Computed values

According to r²SCAN, Ba3La2ZnPb3 (P63/mcm) has a density ρ of 6.73 g cm⁻³, a signed distance to the hull of all other phases (positive above) of 175 meV/atom, an E_coh per atom of 3.21 eV/atom and a density of states at the Fermi level of 0.27 per eV per atom. At the HSE level, orthorhombic InAsS (Pnma, orthorhombic) shows a calculated E_gap of 1.37 eV.